Simulation summary

orthorhombic InHg2RbS4 (space group I222, no. 23) by r²SCAN+rVV10 => effective mass of electrons along the crystallographic a axis 0.22 m_0, electron effective mass along b 0.33 m_0, effective electron mass in the c direction 0.50 m_0
rhombohedral FeK6F12 (space group R-3, no. 148) by r²SCAN+U => electron eff. mass (ab plane) 13 m_0, effective electron mass in the c direction 9.4 m_0
tetragonal SnBaNa2Te4 (space group I-42m, no. 121) by r²SCAN+rVV10 => electron eff. mass (ab plane) 0.39 m_0, effective electron mass in the c direction 0.33 m_0
Pb2Cu(OH)2Cl3 (space group I41/acd) by r²SCAN+rVV10 => electron eff. mass (ab plane) 0.93 m_0, effective electron mass in the c direction 0.64 m_0
BaSn(BO3)2 (space group R-3) by r2SCAN => electron eff. mass (ab plane) 0.55 m_0, effective electron mass in the c direction 1.4 m_0
tetragonal PaCs2IBr5 (space group I4mm, no. 107) by r²SCAN+rVV10 => electron eff. mass (ab plane) 15 m_0
trigonal ZrCdBr6 (space group P-31c, no. 163) by r²SCAN+rVV10 => electron eff. mass (ab plane) 2.3 m_0, effective electron mass in the c direction 36 m_0
monoclinic PuNa5O4 (space group C2/m, no. 12) by r2SCAN => electron effective mass along b 0.31 m_0, electron effective mass at 8° from the normal to the ab plane 1.2 m_0, effective mass mn* for electrons 8° away from the a axis 1.7 m_0
Cs2OsCl5F (space group I4mm) by r²SCAN+rVV10 => electron eff. mass (ab plane) 26 m_0
monoclinic MoCa2O5 (space group C2, no. 5) by r2SCAN => effective mass mn* for electrons 2° away from the a axis 4.6 m_0, electron effective mass along b 23 m_0, electron effective mass at 2° from the normal to the ab plane 23 m_0
monoclinic FeAsTe (space group P2_1/c, no. 14) by r2SCAN => effective electron mass at 5° to the c direction 1.2 m_0, electron effective mass along b 2.3 m_0, CB effective mass me* at 5° from the a* direction 2.6 m_0
LiAu(IO3)4 (space group P-1) by r²SCAN+rVV10 => effective electron mass at 8° to the c direction 2.4 m_0, effective electron mass at 5° to the b* axis 6.2 m_0, effective mass mn* for electrons 7° away from the a axis 11 m_0
monoclinic NS2AsF6 (space group C2/m, no. 12) by r²SCAN+rVV10 => CB effective mass me* at 5° from the a* direction 1.4 m_0, electron effective mass along b 3.3 m_0, effective electron mass at 5° to the c direction 30 m_0
Mg3VO4 (space group Cmmm) by r²SCAN+U => electron effective mass along b 0.38 m_0, effective mass of electrons along the crystallographic a axis 0.38 m_0, effective electron mass in the c direction 0.39 m_0
monoclinic Sn2SeS (space group P2_1/m, no. 11) by r²SCAN+rVV10 => electron effective mass along b 0.22 m_0, effective mass mn* for electrons 4° away from the a axis 0.23 m_0, electron effective mass at 4° from the normal to the ab plane 0.59 m_0
tetragonal AlLiBr4 (space group I-4, no. 82) by r²SCAN+rVV10 => electron eff. mass (ab plane) 0.41 m_0, effective electron mass in the c direction 0.43 m_0
orthorhombic ScAuGeS3 (space group Cmcm, no. 63) by r2SCAN => effective mass of electrons along the crystallographic a axis 0.36 m_0, effective electron mass in the c direction 0.51 m_0, electron effective mass along b 0.78 m_0
orthorhombic IrPTe (space group Pca2_1, no. 29) by r2SCAN => effective electron mass in the c direction 0.53 m_0, effective mass of electrons along the crystallographic a axis 0.64 m_0, electron effective mass along b 0.92 m_0
tetragonal CuCeOS (space group P4/nmm, no. 129) by r2SCAN => electron eff. mass (ab plane) 0.86 m_0, effective electron mass in the c direction 28 m_0
trigonal PaTlRbBr6 (space group P-31c, no. 163) by r²SCAN+rVV10 => electron eff. mass (ab plane) 14 m_0, effective electron mass in the c direction 19 m_0
Sr2GaAlSe5 (space group Cmc21) by r²SCAN+rVV10 => effective mass of electrons along the crystallographic a axis 0.16 m_0, effective electron mass in the c direction 0.66 m_0, electron effective mass along b 3.9 m_0
trigonal ScLiPo2 (space group P-3m1, no. 164) by r²SCAN+rVV10 => electron eff. mass (ab plane) 0.52 m_0, effective electron mass in the c direction 1.7 m_0
monoclinic Bi3YSe6 (space group P2_1/m, no. 11) by r²SCAN+rVV10 => effective mass mn* for electrons 8° away from the a axis 0.35 m_0, electron effective mass along b 0.68 m_0, electron effective mass at 8° from the normal to the ab plane 1.6 m_0
rhombohedral NpRb3Sb3Se8 (space group R-3m, no. 166) by r²SCAN+rVV10 => electron eff. mass (ab plane) 6.0 m_0, effective electron mass in the c direction 18 m_0